compound & space group & case & method & surface energy [J/m2] \\
\hline
tetragonal As1 La4 Se3 & I4/mmm & (101) facet, outermost layer a half layer of LaSe, subsurface LaSe and LaAs & r2SCAN+rVV10 & 1.04 \\
orthorhombic Na2 O7 W2 & Cmc2$_1$ & (010) facet, outermost layer Na, subsurface O & DFT-r2SCAN & 0.24 \\
triclinic Cu1 O7 Rb4 Si2 & P$\bar{1}$ & (01$\bar{1}$) facet, outermost layer O, subsurface Rb & DFT-r2SCAN & 0.29 \\
KGdS2 & R-3m & (0001) surface, ending in half a plane of K over S & r2SCAN+rVV10 & 0.67 \\
PbFCl-type PrOCl & P4/nmm & (001) surface, ending in Cl over Pr & DFT-r2SCAN & 0.27 \\
monoclinic Ba2 O2 Ru1 Se2 & C2/m & (001) facet, outermost layer BaSe, subsurface O & DFT-r2SCAN & 0.32 \\
C15 NaAu$_2$ & - & (111) facet, outermost layer a half layer of Au, subsurface Na & DFT-r2SCAN & 0.76 \\
tetragonal Ge1 Sb1 Zr1 & P4/nmm & (101) facet, outermost layer Sb, subsurface Ge & DFT-r2SCAN & 1.18 \\
orthorhombic In2 Ir1 La1 & Cmcm & (010) facet, outermost layer La, subsurface 2 In & DFT-r2SCAN & 0.90 \\
orthorhombic Np1 Pt1 & Cmcm & (001) facet, outermost layer Np1 Pt1, subsurface Np1 Pt1 & DFT-r2SCAN & 1.29 \\
monoclinic Ca4 Ga1 Nb1 O8 & P2$_1$/c & (10$\bar{1}$) facet, outermost layer NbO$_2$, subsurface Ca & DFT-r2SCAN & 1.07 \\
cubic Co3 Ni1 & Pm$\bar{3}$m & (111) facet, outermost layer Co3 Ni1, subsurface Co3 Ni1 & DFT-r2SCAN & 2.31 \\
tetragonal Mg1 N4 Zr3 & I4/mmm & (100) facet, outermost layer Mg1 N4 Zr3, subsurface Mg1 N4 Zr3 & DFT-r2SCAN & 1.54 \\
MoSi2-type Ti$_2$Zn & - & (101) facet, outermost layer a half layer of Zn, subsurface Ti & DFT-r2SCAN & 2.17 \\
PrRu2P2 & I4/mmm & (001) surface, ending in half a plane of Pr over P & DFT-r2SCAN & 1.09 \\
tetragonal Ge1 Sc1 Se1 & P4/nmm & (101) facet, outermost layer Se, subsurface Ge & DFT-r2SCAN & 0.69 \\